When AlTaN2O [C2/m] (+0.8% biaxial strain in the (001) plane) is calculated with SevenNet-l3i5 (machine-learned potential), the elastic strain energy is 1.920 meV per atom and the average in-plane stress (tensile positive) is 3.155 GPa.